Calculated properties

Within HSE, tetragonal scandium manganese germanide ScMnGe [P4/nmm] is found to have an energy of formation of -0.65 eV/atom.
monoclinic intermetallic CrPd₆Au₂ [C2/m] was studied in MACE-MPA-0 (machine-learned potential) (remark: not the ground state), where its lowest optical phonon at the zone centre (negative if imaginary) equals 61.27 cm⁻¹.